According to DFT (PBEsol), the orthorhombic Ag₂Se (100) surface (slab thickness = 9.0 Å) has an avg. NN distance rNN of 2.523 Å, a geometric slab thickness excluding atomic radii of 8.498 Å and a separation of the closest pair of atoms of 2.479 Å.